Calculated properties

- polar orthorhombic (Pca21) Hf0.5Zr0.5O2 with Ba on 6.25% of the cation sites and Ta on 12.5% of the cation sites, stress-free, one quasi-random Hf13Zr13Ta4Ba2O64 cell, uniform polarization reversal with oxygen crossing the cation planes, through Pbcm: r²SCAN (remark: not checked against measurements) energy barrier for polarization reversal 96.8 meV per formula unit, energy of the polarization-reversed state with respect to the starting state, for a fixed dopant arrangement 2.9 meV per formula unit, half the switched polarization along c 66.4 μC cm⁻²